rVV10 gives W2MoS6 in Cm ((001)-plane biaxial strain: +2.4%) (remark: without LO-TO splitting) a highest Γ-point phonon frequency of 421 cm⁻¹.
rVV10 predicts that Ti2PdTe3Se3 in R3 (remark: without LO-TO splitting) has a highest Γ-point phonon frequency of 263 cm⁻¹.
DFT-HSE06 predicts that ScZr4Tl in Cmmm (remark: without LO-TO splitting) has a highest Γ-point phonon frequency of 219 cm⁻¹.
DFT-PBEsol predicts that TiRu4Al3 in P4/mmm (remark: without LO-TO splitting) has a highest Γ-point phonon frequency of 356 cm⁻¹.
DFT-HSE06 gives MgCd2S2Te in P3m1 (+3% biaxial strain in the (0001) plane) (remark: without LO-TO splitting) a highest Γ-point phonon frequency of 298 cm⁻¹.
PET-OMat-S (machine-learned potential) predicts that In3AlP3Sb in R3m (+1.12% shear strain between [0001] and [11-20]) (remark: without LO-TO splitting) has a highest Γ-point phonon frequency of 337 cm⁻¹.
DFT-PBEsol gives BaCu3O4 in Cmmm (+1.5% uniaxial strain along [001]) (remark: without LO-TO splitting) a highest Γ-point phonon frequency of 551 cm⁻¹.
rev-vdW-DF2 predicts that Nb2Se in P4/nmm (remark: without LO-TO splitting) has a highest Γ-point phonon frequency of 256 cm⁻¹.
HISS gives Mo2Rh in Fd-3m (remark: without LO-TO splitting) a highest Γ-point phonon frequency of 256 cm⁻¹.
DFT-PBEsol gives LiZnSBr in P3m1 (remark: without LO-TO splitting) a highest Γ-point phonon frequency of 404 cm⁻¹.
DFT-r2SCAN predicts that LiFeF6 in R-3 ([0001]–[11-20] shear strain: +3.6%) (remark: without LO-TO splitting) has a highest Γ-point phonon frequency of 680 cm⁻¹.
DFT-PBEsol gives InTaTe4 in P2/c (remark: without LO-TO splitting) a highest Γ-point phonon frequency of 168 cm⁻¹.
DFT-HSE06 gives Ba3GeSn2O9 in P-3m1 (on the lattice of Ba3PbSn2O9) (remark: without LO-TO splitting) a highest Γ-point phonon frequency of 661 cm⁻¹.
DFT-r2SCAN gives Y3Au2In in P4/mmm ((100)-plane biaxial strain: -2%) (remark: without LO-TO splitting) a highest Γ-point phonon frequency of 173 cm⁻¹.
PET-OMat-S (machine-learned potential) predicts that Cu3Ag in Cmmm (remark: without LO-TO splitting) has a highest Γ-point phonon frequency of 237 cm⁻¹.
SevenNet-l3i5 (machine-learned potential) gives LaAg2Ga2 in I4/mmm (remark: doubtful: it relaxed to a cell whose proportions differ from the given one's by over 8%; without LO-TO splitting) a highest Γ-point phonon frequency of 198 cm⁻¹.